DFT results

Q: What does r²SCAN give for the (11-21)[1-100] symmetric tilt grain boundary in hcp Ru (pulled along its normal at 0 K with the lateral lattice held, 40-site bicrystal 4.7 Å across at its narrowest with boundaries 13 Å apart, 450 eV cutoff, strain counted from the clean bicrystal's length)?
A: The distance between the Ru-Ru neighbours that the load stretches most (at the highest stress) is 3.47 Å, the radius of the largest void, to the nearest nucleus (at the highest stress) is 2.0 Å and the largest lateral slip between neighbouring atoms (at the highest stress) is 0.4 Å.